Relaxed structures from a DFT study of Y at the coincidence interface of Mo(001) with TiN(001)

They can include metastable forms and reference structures, such as a clean host or a free molecule. Learned potentials proposed many of the starting structures, and made any amorphous part.

A periodic cell (Mo73N36Ti36Y), relaxed in r2SCAN with the first 26 atoms held:
146
Lattice="6.3013 6.3013 0 -6.3013 6.3013 0 -0.3913 -0.3913 23.6406" pbc="T T T"
Ti 0.128 2.231 19.224
N -2.032 6.373 19.151
Ti 2.118 4.221 19.257
N -4.114 4.291 19.339
Ti 0.077 6.375 19.267
Ti -2.03 8.482 19.267
Ti 2.101 8.51 19.252
Ti 0.106 10.506 19.252
Ti -2.035 4.213 19.351
N 0.045 4.298 19.352
N 4.235 4.281 19.358
N 2.178 6.338 19.358
Ti -4.191 6.37 19.351
Ti 4.269 6.372 19.354
N 0.043 8.448 19.354
N -4.107 8.45 19.352
N 0.029 0.049 19.465
N -2.054 2.132 19.465
Mo -3.588 4.816 21.495
Mo -0.289 4.812 21.5
Mo 2.977 5.08 21.509
Mo -3.592 8.115 21.5
Mo -0.277 8.128 21.508
Mo -0.518 1.585 21.584
Mo 3.044 7.966 21.555
Mo -0.438 11.449 21.555
Mo 0.055 2.186 0.971
Mo -3.101 5.332 0.956
Mo 0.041 5.337 0.951
Mo 3.179 5.312 0.954
Mo -3.096 8.476 0.953
Mo 0.034 8.467 0.954
Mo 3.177 8.482 0.974
Mo 0.051 11.61 0.973
Mo -1.54 3.764 2.495
Mo 1.611 3.76 2.49
Mo -4.682 6.906 2.49
Mo -1.536 6.908 2.471
Mo 1.605 6.905 2.496
Mo 4.759 6.906 2.546
Mo -1.541 10.05 2.493
Mo 1.609 10.054 2.497
Mo 0.027 2.194 4.08
Mo -3.117 5.336 4.091
Mo 0.03 5.347 4.094
Mo 3.177 5.337 4.085
Mo -3.116 8.488 4.093
Mo 0.031 8.484 4.102
Mo 3.172 8.489 4.104
Mo 0.032 11.632 4.099
Mo -1.57 3.788 5.619
Mo 1.607 3.779 5.627
Mo -4.701 6.917 5.608
Mo -1.554 6.921 5.625
Mo 4.739 6.913 5.645
Mo -1.548 10.07 5.639
Mo 1.599 10.072 5.632
Mo 1.607 6.913 5.659
Mo -0.001 2.222 7.144
Mo 3.17 5.35 7.21
Mo -3.136 5.356 7.225
Mo 0.023 5.382 7.237
Mo -3.1 8.509 7.219
Mo 0.029 8.489 7.215
Mo 3.141 8.496 7.239
Mo 0.013 11.623 7.221
Mo -4.884 7.117 8.573
Mo -1.479 3.703 8.71
Mo 1.463 3.669 8.744
Mo -1.603 6.899 8.737
Mo 1.62 10.121 8.734
Mo 1.765 6.759 8.844
Mo 4.862 7.058 8.754
Mo -1.637 10.157 8.767
Mo 0.166 8.352 10.041
Mo -0.035 2.255 10.525
Y -3.886 6.094 10.709
Mo -0.051 5.847 10.755
Mo 2.667 8.581 10.762
Mo -2.353 8.709 10.783
Mo -0.186 10.856 10.793
Mo 2.285 4.415 10.986
Mo 4.1 6.236 10.99
Mo -1.973 4.189 11.096
Ti 0.065 8.459 12.755
N 0.087 2.125 12.892
N 0.057 6.328 12.889
N -2.034 8.459 12.918
N 2.192 8.462 12.905
N 0.059 10.554 12.935
Ti -1.959 2.117 13.024
Ti 0.101 4.176 13.025
N 2.162 4.26 13.038
N -4.129 6.346 13.008
Ti -6.211 6.38 12.997
Ti -2.008 6.394 13.038
Ti 2.113 6.409 13.012
N 4.26 6.359 13.041
Ti -4.166 8.428 13.003
Ti -2.011 10.531 13.014
Ti -4.175 4.228 13.05
N -2.012 4.231 13.094
N 0.069 8.452 15.029
N -2.037 2.147 15.115
Ti 0.076 2.142 15.123
Ti -2.028 4.242 15.087
N -4.133 4.251 15.097
N 0.069 4.255 15.103
Ti 2.165 4.252 15.081
N -6.236 6.342 15.097
Ti -4.137 6.349 15.071
N -2.033 6.351 15.069
Ti 0.07 6.365 15.059
N 2.167 6.355 15.083
Ti 4.27 6.356 15.083
N -4.123 8.451 15.083
Ti -2.017 8.464 15.057
Ti 2.154 8.453 15.084
Ti 0.059 10.538 15.08
N -2.035 10.557 15.095
N 0.062 2.154 17.195
N -2.038 4.242 17.224
Ti -4.123 4.276 17.204
Ti 0.047 4.276 17.21
N 2.164 4.256 17.192
Ti 4.263 4.29 17.23
N -4.152 6.356 17.226
Ti -2.047 6.351 17.198
N 0.071 6.36 17.19
Ti 2.191 6.358 17.214
N 4.268 6.362 17.234
Ti -4.119 8.435 17.203
Ti 0.052 8.444 17.206
N -2.035 8.467 17.188
N 2.163 8.457 17.191
N 0.062 10.557 17.19
Ti 0.045 0.051 17.257
Ti -2.041 2.133 17.262
Mo -1.921 6.501 22.925
Mo -1.917 3.377 23.01
Mo 1.235 3.352 22.976
Mo -5.045 6.505 23.011
Mo 1.214 6.505 22.972
Mo -1.914 9.635 22.974
Mo 1.222 9.645 22.98
Mo 4.376 6.495 23.163

A slab (Mo73N36Ti36Y), relaxed in r2SCAN with the first 26 atoms held:
146
Lattice="6.3013 6.3013 0 -6.3013 6.3013 0 0 0 35.49" pbc="T T F"
Ti 0.128 2.231 12.841
N -2.032 6.373 12.768
Ti 2.118 4.221 12.874
Ti 0.077 6.375 12.884
Ti -2.03 8.482 12.884
Ti 2.101 8.51 12.869
Ti 0.106 10.506 12.869
Ti -2.035 4.213 12.968
N -4.114 4.291 12.956
N 0.045 4.298 12.969
N 4.235 4.281 12.975
N 2.178 6.338 12.975
Ti -4.191 6.37 12.968
Ti 4.269 6.372 12.971
N 0.043 8.448 12.971
N -4.107 8.45 12.969
N 0.029 0.049 13.082
N -2.054 2.132 13.082
Mo -3.588 4.816 15.112
Mo -0.289 4.812 15.117
Mo 2.977 5.08 15.126
Mo -3.592 8.115 15.117
Mo -0.277 8.128 15.126
Mo -0.518 1.585 15.201
Mo 3.044 7.966 15.172
Mo -0.438 11.449 15.172
N 0.052 2.156 6.526
N -2.043 4.259 6.495
N 2.16 4.264 6.509
N -4.146 6.362 6.495
N 0.057 6.361 6.499
N 4.258 6.361 6.512
N -2.044 8.463 6.498
N 2.162 8.458 6.517
N 0.053 10.567 6.518
Ti 0.056 0.059 6.684
Ti -2.044 2.161 6.684
Ti 2.158 2.158 6.675
Ti -4.143 4.262 6.677
Ti 0.055 4.262 6.675
Ti 4.256 4.261 6.678
Ti -2.044 6.361 6.652
Ti 2.158 6.36 6.679
Ti 0.056 8.46 6.673
N -2.044 6.36 8.646
N 0.056 0.06 8.691
N -2.043 2.16 8.691
Ti 0.06 2.164 8.718
N 2.158 2.157 8.674
N -4.142 4.264 8.68
Ti -2.045 4.257 8.668
N 0.053 4.262 8.674
Ti 2.15 4.254 8.69
N 4.259 4.261 8.679
Ti -4.149 6.361 8.668
Ti 0.061 6.362 8.677
N 2.158 6.363 8.679
Ti 4.259 6.363 8.691
Ti -2.043 8.465 8.676
N 0.055 8.46 8.669
Ti 2.152 8.468 8.702
Ti 0.063 10.557 8.702
Ti 0.04 0.058 10.831
Ti -2.046 2.143 10.834
N 0.057 2.162 10.809
N -2.043 4.249 10.832
Ti -4.12 4.285 10.79
Ti 0.038 4.279 10.781
N 2.155 4.259 10.807
Ti 4.254 4.294 10.809
Ti -2.057 6.348 10.799
N -4.156 6.362 10.831
N 0.064 6.363 10.811
Ti 2.19 6.358 10.807
Ti -4.126 8.443 10.781
N -2.042 8.47 10.81
Ti 0.047 8.452 10.769
N 2.158 8.463 10.813
N 0.058 10.563 10.813
N 4.263 6.367 10.853
Mo 1.243 3.346 16.612
Mo -1.908 3.366 16.648
Mo -1.913 6.491 16.563
Mo 1.224 6.498 16.609
Mo -1.906 9.628 16.608
Mo 1.234 9.636 16.622
Mo -5.04 6.496 16.651
Mo 4.383 6.487 16.802
Mo -3.479 4.925 18.234
Mo -0.336 4.929 18.233
Mo 2.803 4.906 18.233
Mo -3.473 8.068 18.23
Mo -0.342 8.061 18.227
Mo -0.323 1.778 18.257
Mo 2.798 8.078 18.257
Mo -0.325 11.202 18.252
Mo 1.242 3.344 19.791
Mo -1.911 3.351 19.797
Mo -5.052 6.492 19.799
Mo -1.909 6.495 19.766
Mo 1.235 6.492 19.791
Mo 4.391 6.493 19.848
Mo -1.912 9.637 19.786
Mo 1.24 9.643 19.801
Mo -0.333 1.769 21.389
Mo -3.482 4.917 21.38
Mo -0.333 4.92 21.391
Mo 2.817 4.917 21.383
Mo -3.478 8.067 21.38
Mo -0.334 8.068 21.374
Mo 2.816 8.069 21.409
Mo -0.332 11.218 21.399
Mo -1.912 3.337 22.945
Mo 1.244 3.346 22.943
Mo -5.059 6.49 22.944
Mo -1.903 6.491 22.944
Mo -1.902 9.646 22.948
Mo 1.25 6.5 22.965
Mo 4.389 6.499 22.962
Mo 1.249 9.636 22.968
Mo -0.355 1.768 24.518
Mo -3.477 4.903 24.522
Mo -0.336 4.928 24.536
Mo 2.823 4.931 24.52
Mo -3.452 8.068 24.52
Mo -0.322 8.068 24.503
Mo -0.335 11.21 24.537
Mo 2.809 8.069 24.604
Mo 1.259 3.344 26.062
Mo -1.902 3.359 26.113
Mo -5.042 6.492 26.062
Mo -1.894 6.511 26.134
Mo 1.221 6.486 26.146
Mo 4.4 6.477 26.116
Mo -1.892 9.625 26.132
Mo 1.22 9.654 26.149
Mo -0.397 8.065 27.496
Mo -0.226 1.77 27.619
Mo -0.27 4.807 27.605
Mo 2.776 4.814 27.57
Mo -3.522 5.015 27.57
Mo -0.27 11.339 27.607
Mo -3.561 8.068 27.651
Y 2.887 8.067 28.271
Mo 1.24 3.36 28.987
Mo -5.058 6.476 28.986

A slab (Mo73N36Ti36Y), relaxed in r2SCAN with the first 26 atoms held:
146
Lattice="6.3013 6.3013 0 -6.3013 6.3013 0 0 0 35.49" pbc="T T F"
Ti 0.128 2.231 12.841
N -2.032 6.373 12.768
Ti 2.118 4.221 12.874
Ti 0.077 6.375 12.884
Ti -2.03 8.482 12.884
Ti 2.101 8.51 12.869
Ti 0.106 10.506 12.869
Ti -2.035 4.213 12.968
N -4.114 4.291 12.956
N 0.045 4.298 12.969
N 4.235 4.281 12.975
N 2.178 6.338 12.975
Ti -4.191 6.37 12.968
Ti 4.269 6.372 12.971
N 0.043 8.448 12.971
N -4.107 8.45 12.969
N 0.029 0.049 13.082
N -2.054 2.132 13.082
Mo -3.588 4.816 15.112
Mo -0.289 4.812 15.117
Mo 2.977 5.08 15.126
Mo -3.592 8.115 15.117
Mo -0.277 8.128 15.126
Mo -0.518 1.585 15.201
Mo 3.044 7.966 15.172
Mo -0.438 11.449 15.172
N 0.052 2.156 6.526
N -2.043 4.259 6.495
N 2.16 4.264 6.509
N -4.146 6.362 6.495
N 0.057 6.362 6.499
N 4.257 6.362 6.512
N -2.044 8.463 6.498
N 2.162 8.458 6.517
N 0.053 10.567 6.518
Ti 0.056 0.06 6.684
Ti -2.044 2.161 6.684
Ti 2.158 2.158 6.675
Ti -4.143 4.263 6.677
Ti 0.055 4.263 6.675
Ti 4.256 4.261 6.679
Ti -2.044 6.361 6.652
Ti 2.158 6.36 6.679
Ti 0.056 8.46 6.673
N -2.045 6.361 8.646
N 0.056 0.061 8.691
N -2.043 2.16 8.691
Ti 0.06 2.165 8.718
N 2.158 2.157 8.674
N -4.142 4.264 8.68
Ti -2.045 4.257 8.668
N 0.053 4.262 8.674
Ti 2.15 4.254 8.69
N 4.259 4.261 8.679
Ti -4.149 6.361 8.668
Ti 0.061 6.362 8.676
N 2.158 6.363 8.679
Ti 4.259 6.363 8.691
Ti -2.043 8.465 8.676
N 0.055 8.46 8.669
Ti 2.152 8.468 8.702
Ti 0.062 10.557 8.701
Ti 0.039 0.058 10.832
Ti -2.046 2.144 10.833
N 0.057 2.162 10.809
N -2.043 4.249 10.831
Ti -4.121 4.285 10.79
Ti 0.038 4.279 10.782
N 2.155 4.259 10.807
Ti 4.254 4.294 10.809
Ti -2.057 6.348 10.798
N -4.156 6.362 10.831
N 0.064 6.363 10.81
Ti 2.19 6.358 10.807
Ti -4.126 8.443 10.781
N -2.042 8.47 10.811
Ti 0.046 8.452 10.769
N 2.158 8.463 10.813
N 0.058 10.563 10.813
N 4.263 6.367 10.853
Mo 1.24 3.348 16.611
Mo -5.04 6.497 16.65
Mo -1.914 6.491 16.563
Mo 1.224 6.5 16.611
Mo -1.908 9.629 16.607
Mo 1.231 9.639 16.622
Mo -1.91 3.365 16.652
Mo 4.383 6.487 16.803
Mo -3.481 4.923 18.234
Mo -0.339 4.93 18.228
Mo 2.801 4.906 18.23
Mo -3.476 8.067 18.234
Mo -0.344 8.061 18.226
Mo 2.795 8.079 18.25
Mo -0.326 1.779 18.258
Mo -0.327 11.203 18.256
Mo 1.239 3.343 19.791
Mo -1.913 3.353 19.806
Mo -5.057 6.491 19.799
Mo -1.915 6.495 19.767
Mo 1.23 6.491 19.793
Mo 4.389 6.493 19.849
Mo -1.915 9.638 19.783
Mo 1.238 9.643 19.802
Mo -0.336 1.767 21.39
Mo -3.491 4.919 21.385
Mo -0.342 4.92 21.375
Mo 2.812 4.915 21.375
Mo -3.488 8.065 21.393
Mo -0.342 8.07 21.369
Mo 2.813 8.069 21.391
Mo -0.334 11.217 21.41
Mo 1.235 3.345 22.938
Mo -1.919 6.488 22.945
Mo -1.911 9.644 22.936
Mo -1.92 3.336 22.963
Mo -5.067 6.492 22.956
Mo 1.239 6.5 22.959
Mo 4.394 6.486 22.963
Mo 1.229 9.652 22.972
Mo -0.354 1.759 24.528
Mo -3.495 4.899 24.545
Mo -0.354 4.929 24.511
Mo 2.817 4.927 24.5
Mo -3.479 8.059 24.537
Mo -0.331 8.077 24.491
Mo 2.802 8.071 24.529
Mo -0.337 11.203 24.599
Mo 1.229 3.351 26.053
Mo -5.072 6.477 26.128
Mo -1.906 6.494 26.12
Mo 1.219 6.507 26.123
Mo 4.365 6.525 26.114
Mo -1.901 9.636 26.087
Mo -1.931 3.336 26.152
Mo 1.251 9.609 26.17
Mo 2.666 4.907 27.54
Mo -0.39 8.011 27.471
Mo 2.978 8.009 27.534
Mo -0.324 4.833 27.588
Mo -3.562 5.093 27.624
Mo -0.203 1.807 27.651
Mo -3.476 8.157 27.664
Y -0.47 11.18 28.314
Mo 1.197 3.466 28.989
Mo -4.692 6.787 29.099

A slab (Mo73N36Ti36Y), relaxed in r2SCAN with the first 26 atoms held:
146
Lattice="6.3013 6.3013 0 -6.3013 6.3013 0 0 0 35.49" pbc="T T F"
Ti 0.128 2.231 12.841
N -2.032 6.373 12.768
Ti 2.118 4.221 12.874
Ti 0.077 6.375 12.884
Ti -2.03 8.482 12.884
Ti 2.101 8.51 12.869
Ti 0.106 10.506 12.869
Ti -2.035 4.213 12.968
N -4.114 4.291 12.956
N 0.045 4.298 12.969
N 4.235 4.281 12.975
N 2.178 6.338 12.975
Ti -4.191 6.37 12.968
Ti 4.269 6.372 12.971
N 0.043 8.448 12.971
N -4.107 8.45 12.969
N 0.029 0.049 13.082
N -2.054 2.132 13.082
Mo -3.588 4.816 15.112
Mo -0.289 4.812 15.117
Mo 2.977 5.08 15.126
Mo -3.592 8.115 15.117
Mo -0.277 8.128 15.126
Mo -0.518 1.585 15.201
Mo 3.044 7.966 15.172
Mo -0.438 11.449 15.172
N 0.052 2.156 6.526
N -2.043 4.259 6.495
N 2.16 4.264 6.509
N -4.146 6.362 6.495
N 0.057 6.362 6.499
N 4.257 6.362 6.512
N -2.044 8.463 6.498
N 2.162 8.458 6.517
N 0.053 10.567 6.517
Ti 0.056 0.06 6.684
Ti -2.044 2.161 6.684
Ti 2.158 2.158 6.675
Ti -4.143 4.262 6.677
Ti 0.054 4.263 6.675
Ti 4.256 4.261 6.678
Ti -2.045 6.361 6.652
Ti 2.158 6.36 6.679
Ti 0.056 8.46 6.673
N -2.045 6.361 8.646
N 0.056 0.06 8.691
N -2.043 2.16 8.691
Ti 0.06 2.164 8.718
N 2.158 2.157 8.674
N -4.142 4.264 8.68
Ti -2.045 4.257 8.668
N 0.053 4.263 8.674
Ti 2.15 4.254 8.69
N 4.259 4.261 8.679
Ti -4.149 6.361 8.668
Ti 0.061 6.362 8.676
N 2.157 6.363 8.679
Ti 4.259 6.363 8.691
Ti -2.043 8.465 8.676
N 0.055 8.46 8.669
Ti 2.151 8.468 8.702
Ti 0.062 10.557 8.701
Ti 0.039 0.058 10.832
Ti -2.046 2.144 10.833
N 0.057 2.162 10.809
N -2.043 4.249 10.832
Ti -4.121 4.285 10.79
Ti 0.038 4.279 10.782
N 2.155 4.259 10.808
Ti 4.254 4.294 10.809
Ti -2.057 6.348 10.799
N -4.156 6.362 10.831
N 0.064 6.363 10.81
Ti 2.19 6.358 10.807
Ti -4.126 8.443 10.781
N -2.042 8.47 10.81
Ti 0.047 8.452 10.769
N 2.158 8.463 10.813
N 0.058 10.563 10.813
N 4.263 6.367 10.853
Mo 1.242 3.346 16.61
Mo -1.909 3.366 16.648
Mo -5.04 6.496 16.649
Mo -1.913 6.491 16.563
Mo 1.224 6.498 16.61
Mo -1.907 9.628 16.609
Mo 1.231 9.637 16.621
Mo 4.383 6.487 16.802
Mo -3.483 4.924 18.236
Mo -0.34 4.931 18.229
Mo 2.798 4.906 18.236
Mo -3.477 8.068 18.231
Mo -0.345 8.061 18.227
Mo 2.793 8.078 18.245
Mo -0.33 11.202 18.249
Mo -0.327 1.779 18.265
Mo 1.236 3.344 19.788
Mo -1.915 3.352 19.8
Mo -5.058 6.493 19.797
Mo -1.915 6.495 19.768
Mo 1.228 6.49 19.791
Mo 4.386 6.491 19.848
Mo -1.918 9.636 19.788
Mo 1.234 9.644 19.801
Mo -0.341 1.769 21.415
Mo -3.492 4.919 21.388
Mo -0.341 4.916 21.379
Mo 2.806 4.915 21.391
Mo -3.496 8.068 21.382
Mo -0.348 8.067 21.372
Mo 2.808 8.069 21.376
Mo -0.34 11.22 21.388
Mo -1.917 3.339 22.949
Mo 1.227 3.341 22.944
Mo -5.076 6.496 22.947
Mo -1.92 6.494 22.946
Mo 1.234 6.491 22.963
Mo 4.385 6.494 22.962
Mo -1.921 9.644 22.951
Mo 1.233 9.646 22.966
Mo -3.491 4.911 24.537
Mo -0.348 4.92 24.527
Mo 2.808 4.924 24.535
Mo -3.488 8.067 24.534
Mo -0.335 8.067 24.496
Mo 2.816 8.069 24.485
Mo -0.347 11.218 24.528
Mo -0.364 1.768 24.591
Mo 1.217 3.344 26.112
Mo -1.936 3.358 26.112
Mo -5.086 6.493 26.113
Mo -1.896 6.511 26.108
Mo 1.227 6.507 26.131
Mo 4.363 6.479 26.113
Mo -1.893 9.624 26.105
Mo 1.229 9.63 26.133
Mo -0.563 8.065 27.531
Mo 2.732 8.071 27.452
Mo -0.143 4.894 27.6
Mo 2.866 4.876 27.629
Mo -3.432 4.951 27.63
Mo -0.142 11.248 27.604
Mo -3.589 8.067 27.69
Y -0.538 1.768 28.303
Mo 1.59 3.618 29.071
Mo -4.709 6.215 29.071

A slab (Mo74N36Ti36Y), relaxed in r2SCAN with the first 26 atoms held:
147
Lattice="6.3013 6.3013 0 -6.3013 6.3013 0 0 0 35.49" pbc="T T F"
Ti 0.128 2.231 12.841
N -2.032 6.373 12.768
Ti 2.118 4.221 12.874
Ti 0.077 6.375 12.884
Ti -2.03 8.482 12.884
Ti 2.101 8.51 12.869
Ti 0.106 10.506 12.869
Ti -2.035 4.213 12.968
N -4.114 4.291 12.956
N 0.045 4.298 12.969
N 4.235 4.281 12.975
N 2.178 6.338 12.975
Ti -4.191 6.37 12.968
Ti 4.269 6.372 12.971
N 0.043 8.448 12.971
N -4.107 8.45 12.969
N 0.029 0.049 13.082
N -2.054 2.132 13.082
Mo -3.588 4.816 15.112
Mo -0.289 4.812 15.117
Mo 2.977 5.08 15.126
Mo -3.592 8.115 15.117
Mo -0.277 8.128 15.126
Mo -0.518 1.585 15.201
Mo 3.044 7.966 15.172
Mo -0.438 11.449 15.172
Y -2.093 4.114 4.283
N -2.046 4.254 6.435
N 0.069 2.14 6.543
N 2.165 4.265 6.516
N -4.16 6.376 6.51
N 0.072 6.376 6.514
N 4.258 6.351 6.519
N 2.146 8.444 6.532
N -2.043 8.465 6.504
N 0.046 10.567 6.526
Ti -2.038 2.08 6.635
Ti -4.219 4.273 6.637
Ti 0.126 4.269 6.633
Ti -2.041 6.427 6.622
Ti 0.063 0.065 6.689
Ti 2.151 2.15 6.68
Ti 4.256 4.26 6.686
Ti 2.151 6.368 6.683
Ti 0.063 8.454 6.678
Ti -2.046 4.251 8.56
N -2.044 6.363 8.635
N 0.058 0.061 8.696
N -2.043 2.16 8.683
Ti 0.046 2.176 8.719
N 2.156 2.156 8.68
N -4.142 4.263 8.672
N 0.053 4.262 8.662
Ti 2.154 4.251 8.699
N 4.259 4.263 8.686
Ti -4.138 6.352 8.673
Ti 0.05 6.352 8.68
N 2.156 6.364 8.683
Ti 4.26 6.361 8.701
Ti -2.044 8.472 8.685
N 0.059 8.459 8.674
Ti 2.17 8.482 8.703
Ti 0.059 10.556 8.711
Ti 0.04 0.059 10.833
Ti -2.045 2.152 10.846
N 0.057 2.161 10.811
N -2.043 4.247 10.814
Ti -4.112 4.283 10.799
Ti 0.03 4.278 10.79
N 2.152 4.261 10.807
Ti 4.253 4.294 10.802
Ti -2.055 6.341 10.801
N -4.157 6.361 10.834
N 0.065 6.363 10.812
Ti 2.189 6.361 10.809
Ti -4.125 8.441 10.784
N -2.042 8.466 10.811
Ti 0.046 8.451 10.772
N 2.158 8.463 10.815
N 0.061 10.565 10.813
N 4.263 6.372 10.852
Mo 1.241 3.346 16.616
Mo -1.914 6.49 16.565
Mo 1.223 6.498 16.614
Mo -1.907 9.627 16.611
Mo 1.231 9.636 16.627
Mo -1.91 3.365 16.652
Mo -5.04 6.495 16.652
Mo 4.382 6.486 16.806
Mo -3.482 4.923 18.234
Mo -0.339 4.929 18.23
Mo 2.8 4.905 18.233
Mo -3.476 8.066 18.232
Mo -0.345 8.06 18.228
Mo 2.794 8.077 18.247
Mo -0.327 1.777 18.259
Mo -0.329 11.2 18.25
Mo 1.238 3.342 19.793
Mo -1.913 3.35 19.804
Mo -5.056 6.491 19.8
Mo -1.914 6.493 19.77
Mo 1.229 6.49 19.797
Mo -1.917 9.635 19.788
Mo 1.236 9.642 19.807
Mo 4.388 6.491 19.854
Mo -0.338 1.767 21.393
Mo -3.489 4.916 21.382
Mo -0.339 4.918 21.38
Mo 2.809 4.914 21.385
Mo -3.489 8.066 21.384
Mo -0.343 8.065 21.375
Mo 2.812 8.067 21.384
Mo -0.338 11.215 21.39
Mo 1.235 3.343 22.943
Mo -5.067 6.489 22.945
Mo -1.917 3.339 22.96
Mo -1.914 6.49 22.951
Mo 1.236 6.494 22.977
Mo 4.386 6.49 22.976
Mo -1.915 9.642 22.954
Mo 1.235 9.639 22.98
Mo -0.361 1.766 24.528
Mo -3.487 4.9 24.528
Mo -0.345 4.933 24.527
Mo 2.811 4.929 24.525
Mo -3.467 8.064 24.528
Mo -0.331 8.065 24.511
Mo 2.799 8.066 24.512
Mo -0.343 11.2 24.528
Mo -1.937 3.331 26.143
Mo 1.236 3.351 26.066
Mo -5.066 6.479 26.066
Mo -1.896 6.5 26.14
Mo 4.363 6.5 26.144
Mo -1.894 9.631 26.138
Mo 1.234 6.508 26.177
Mo 1.235 9.624 26.179
Mo -0.47 8.065 27.526
Mo 2.927 8.066 27.525
Mo -0.251 1.768 27.649
Mo -0.274 4.825 27.593
Mo 2.739 4.813 27.595
Mo -3.558 5.009 27.595
Mo -3.577 8.064 27.648
Mo -0.272 11.313 27.596
Mo 1.232 3.356 28.992
Mo -5.066 6.476 28.99

A slab (Mo74N36Ti36Y), relaxed in r2SCAN with the first 26 atoms held:
147
Lattice="6.3013 6.3013 0 -6.3013 6.3013 0 0 0 35.49" pbc="T T F"
Ti 0.128 2.231 12.841
N -2.032 6.373 12.768
Ti 2.118 4.221 12.874
Ti 0.077 6.375 12.884
Ti -2.03 8.482 12.884
Ti 2.101 8.51 12.869
Ti 0.106 10.506 12.869
Ti -2.035 4.213 12.968
N -4.114 4.291 12.956
N 0.045 4.298 12.969
N 4.235 4.281 12.975
N 2.178 6.338 12.975
Ti -4.191 6.37 12.968
Ti 4.269 6.372 12.971
N 0.043 8.448 12.971
N -4.107 8.45 12.969
N 0.029 0.049 13.082
N -2.054 2.132 13.082
Mo -3.588 4.816 15.112
Mo -0.289 4.812 15.117
Mo 2.977 5.08 15.126
Mo -3.592 8.115 15.117
Mo -0.277 8.128 15.126
Mo -0.518 1.585 15.201
Mo 3.044 7.966 15.172
Mo -0.438 11.449 15.172
Y 3.223 7.403 4.456
N 4.222 6.394 6.372
N 2.198 8.423 6.369
N 2.15 4.231 6.538
N -2.03 4.29 6.525
N 0.028 6.348 6.528
N -4.151 6.356 6.497
N -2.037 8.467 6.5
N 0.054 10.566 6.489
N 0.086 2.167 6.553
Ti 0.043 8.463 6.646
Ti 2.156 2.159 6.689
Ti -1.943 2.262 6.678
Ti -4.146 4.278 6.651
Ti 0.056 4.261 6.694
Ti 2.059 6.259 6.676
Ti -6.224 6.354 6.654
Ti -2.04 6.359 6.668
Ti -2.039 10.539 6.651
Ti 4.242 6.381 8.61
Ti 2.177 8.445 8.616
N 0.062 8.461 8.649
N 0.052 0.058 8.669
N -2.04 2.161 8.718
Ti 0.055 2.152 8.736
N -4.142 4.258 8.661
Ti -2.052 4.256 8.691
N 0.055 4.261 8.693
Ti 2.162 4.257 8.712
N 4.261 4.266 8.659
Ti -4.151 6.357 8.672
N -2.047 6.363 8.658
Ti 0.061 6.37 8.698
N 2.157 6.358 8.706
N -4.142 8.457 8.685
Ti -2.038 8.467 8.681
Ti 0.062 10.557 8.684
Ti 0.035 0.055 10.832
Ti -2.052 2.137 10.843
N 0.056 2.159 10.815
N -2.045 4.247 10.836
Ti -4.125 4.279 10.786
Ti 0.038 4.278 10.792
N 2.158 4.26 10.814
Ti 4.258 4.298 10.807
Ti -2.059 6.35 10.799
N -4.159 6.358 10.827
N 0.066 6.365 10.816
Ti 2.195 6.366 10.817
N 4.265 6.366 10.833
Ti -4.123 8.439 10.785
N -2.038 8.473 10.808
Ti 0.054 8.457 10.764
N 2.157 8.465 10.794
N 0.058 10.564 10.805
Mo 1.242 3.348 16.614
Mo -1.912 6.491 16.565
Mo 1.224 6.498 16.614
Mo -1.906 9.627 16.611
Mo 1.232 9.637 16.625
Mo -1.908 3.366 16.652
Mo -5.038 6.497 16.653
Mo 4.384 6.487 16.807
Mo -3.48 4.924 18.234
Mo -0.338 4.931 18.23
Mo 2.802 4.906 18.233
Mo -3.474 8.068 18.232
Mo -0.343 8.061 18.228
Mo 2.796 8.078 18.247
Mo -0.327 11.202 18.25
Mo -0.325 1.779 18.259
Mo 1.24 3.344 19.793
Mo -1.911 3.352 19.804
Mo -5.054 6.492 19.801
Mo -1.912 6.495 19.77
Mo 1.232 6.491 19.797
Mo -1.914 9.637 19.789
Mo 1.238 9.644 19.807
Mo 4.391 6.492 19.855
Mo -0.335 1.769 21.393
Mo -3.486 4.918 21.382
Mo -0.336 4.92 21.381
Mo 2.812 4.916 21.385
Mo -3.486 8.068 21.384
Mo -0.341 8.067 21.376
Mo 2.814 8.069 21.384
Mo -0.335 11.217 21.39
Mo 1.239 3.345 22.943
Mo -5.063 6.492 22.945
Mo -1.913 3.342 22.96
Mo -1.911 6.493 22.951
Mo 1.24 6.497 22.978
Mo 4.389 6.493 22.976
Mo -1.912 9.644 22.955
Mo 1.238 9.641 22.98
Mo -0.357 1.769 24.529
Mo -3.484 4.903 24.529
Mo -0.341 4.936 24.528
Mo 2.814 4.932 24.526
Mo -3.464 8.067 24.529
Mo -0.328 8.067 24.511
Mo 2.803 8.069 24.512
Mo -0.339 11.203 24.528
Mo -1.933 3.334 26.144
Mo 1.24 3.354 26.066
Mo -5.062 6.482 26.066
Mo -1.892 6.503 26.14
Mo 4.367 6.503 26.145
Mo -1.89 9.634 26.138
Mo 1.238 6.511 26.177
Mo 1.239 9.626 26.179
Mo -0.468 8.068 27.528
Mo 2.933 8.068 27.525
Mo -0.246 1.771 27.649
Mo -0.27 4.829 27.594
Mo 2.743 4.817 27.595
Mo -3.554 5.012 27.596
Mo -3.573 8.067 27.648
Mo -0.269 11.316 27.596
Mo 1.237 3.36 28.993
Mo -5.061 6.478 28.991
